First-principles data

Compound & Symmetry & Theory & Harmonic mean of the directional hole effective masses [m_e] \\
\hline
monoclinic Ga2Fr2P2O & C2/m & r2SCAN+D3(BJ) & 1.871 \\